Simulation summary

compound, case, method, remark, result
non-crystalline SiO₂ of normal mass density from a bond-switching simulation, "one CH4 molecule, at one cell's bottleneck, in a ring of 7 Si and 7 O atoms, centred 2.29 Å from the nearest atom of the undisturbed glass, closest contact H to O 2.18 Å", transition-state theory on r²SCAN+rVV10, not checked against measurements; the glass is a bond-switching model; uncertain by an order of magnitude or more; a real film may be far more permeable, log10 of that cell's dilute-gas permeability in mol/(m s Pa) at 25 °C -39.0; log10 of that cell's dilute-gas permeability in mol/(m s Pa) at 200 °C -30.2; log10 of that cell's dilute-gas permeability in mol/(m s Pa) at 400 °C -25.7; log10 of that cell's dilute-gas permeability in mol/(m s Pa) at 900 °C -21.0
non-crystalline SiOCN with 11 atom % H (represented by Si₄₀O₄₀N₁₈C₁₀H₁₄), "one Ar atom, at one cell's bottleneck, in a ring of 11 Si, 2 C, 2 N and 7 O atoms, centred 2.28 Å from the nearest atom of the undisturbed glass, closest contact Ar to H 2.42 Å", transition-state theory on r²SCAN+rVV10, not checked against measurements; the glass is a bond-switching model; may hold only below about 10^5 Pa; uncertain by an order of magnitude or more; a real film may be far more permeable, log10 of that cell's dilute-gas permeability in mol/(m s Pa) at 25 °C -19.0
OSG (SiCOH) with a Si-CH₂-Si to Si-O-Si ratio of 1:3 (Si₃₂C₁₆O₄₈H₃₂ cell), "one HCl molecule, at one cell's bottleneck, centred 1.45 Å from the nearest atom of the undisturbed glass, closest contact H to O 1.93 Å", transition-state theory on r²SCAN+rVV10, "not checked against measurements; the glass is a bond-switching model; may hold only below about 10^4 Pa; what the saddle joins is unconfirmed; a lower path may be missing; the top is approximate, as no saddle converged; uncertain by an order of magnitude or more; a real film may be far more permeable", log10 of that cell's dilute-gas permeability in mol/(m s Pa) at 25 °C -24.1
fluorosilicate glass (SiOF) with 7% F (modelled as Si36F8O68), "one HCl molecule, at one cell's bottleneck, centred 2.53 Å from the nearest atom of the undisturbed glass, closest contact H to F 1.75 Å", transition-state theory on r²SCAN+rVV10, not checked against measurements; the glass is a bond-switching model; uncertain by an order of magnitude or more; a real film may be far more permeable, log10 of that cell's dilute-gas permeability in mol/(m s Pa) at 200 °C -18.1; log10 of that cell's dilute-gas permeability in mol/(m s Pa) at 400 °C -17.1; log10 of that cell's dilute-gas permeability in mol/(m s Pa) at 900 °C -15.9